{"compound": "Zr2Ti3Ge4 (001)", "space_group": "Pnma, no. 62", "method": "r²SCAN", "work function φ [eV]": 4.04}